DFT results

PBE+D3(BJ) predicts that monoclinic In2SbAsSeTe5 (space group Pm) has a formation energy of -0.2 eV per atom.
r2SCAN predicts that monoclinic SnGeBi4Te8 (space group Cm) (remark: doubtful: it includes the strain energy of another functional's geometry) has a formation energy of -0.2 eV per atom.
r2SCAN predicts that Sc3HfZr2FeTe2 (space group Pm) (remark: doubtful: it includes the strain energy of another functional's geometry) has a formation energy of -0.6 eV per atom.
Measurements on SiSe2 (phase not stated) find a formation enthalpy of -177.6 kJ/mol (single crystal, 298.15 K, fluorine combustion calorimetry). LDA predicts that tetragonal SiSe2 (space group I-42d) has a formation energy of -0.4 eV per atom.
PBE gives orthorhombic Zn3MgS3Te (space group Amm2) a formation energy of -0.8 eV per atom.
LDA predicts that a 2D slab of rhombohedral VS2 (space group R-3m) (1 layer) (remark: doubtful: it includes the strain energy of another functional's geometry) has a formation energy of -1.0 eV per atom.
MACE-MPA-0+D3(BJ) (machine-learned potential) gives rhombohedral Sb2SSeTe (space group R3m) a formation energy of -0.2 eV per atom.
PET-OMat-S (machine-learned potential) predicts that CdSnTe3 (space group R3m) has a formation energy of -0.2 eV per atom.
PET-MAD-S 1.6 (machine-learned potential) predicts that orthorhombic W2TiZrN2 (space group Amm2) (remark: doubtful: the cell's symmetry or starting geometry may have kept it from a lower structure) has a formation energy of -0.8 eV per atom.
LDA gives monoclinic SnTiSe4 (space group P2/m) (remark: doubtful: it includes the strain energy of another functional's geometry) a formation energy of -0.7 eV per atom.
LDA predicts that monoclinic Pt4TeSSe6 (space group Pm) has a formation energy of -0.3 eV per atom.
RPBE predicts that monoclinic Al4Ni3 (space group C2/m) (remark: doubtful: it includes the strain energy of another functional's geometry) has a formation energy of -0.5 eV per atom.
When Mg3Bi2 (P-3m1) is measured, the formation enthalpy is -126.8 kJ/mol. MACE-MPA-0+D3(BJ) (machine-learned potential) predicts that alpha-Mg3Bi2 (space group P-3m1) has a formation energy of -0.2 eV per atom.
LDA predicts that monoclinic BaSeS (space group Cc) has a formation energy of -1.5 eV per atom.
PET-OMat-S (machine-learned potential) predicts that monoclinic Al2NiCo (space group P2/m) has a formation energy of -0.3 eV per atom.
optB88-vdW predicts that ScAl2InN4 (space group Cmmm) has a formation energy of -1.2 eV per atom.
PBEsol gives spinel TiCrCuS4 (space group Imma) a formation energy of -0.9 eV per atom.
LDA gives orthorhombic NbScSi2 (space group Pmn2_1) (remark: doubtful: it includes the strain energy of another functional's geometry) a formation energy of -0.8 eV per atom.
AM05 predicts that Ge6S3Se2Te (space group P3m1) (remark: doubtful: it includes the strain energy of another functional's geometry) has a formation energy of -0.2 eV per atom.
r²SCAN+rVV10 predicts that 1T-CrTe2 (space group P-3m1) (remark: doubtful: it includes the strain energy of another functional's geometry) has a formation energy of -0.4 eV per atom.
PET-OMat-S (machine-learned potential) gives trigonal AlGaInAs3 (space group P3m1) a formation energy of -0.3 eV per atom.
LDA predicts that orthorhombic MoW (space group Cmme) (remark: doubtful: it includes the strain energy of another functional's geometry) has a formation energy of 0.0 eV per atom.
PBE gives MgCdZn2O4 (space group Amm2) a formation energy of -1.6 eV per atom.
PBEsol gives LiBaB3S6 (space group Cc) (remark: doubtful: it includes the strain energy of another functional's geometry) a formation energy of -0.9 eV per atom.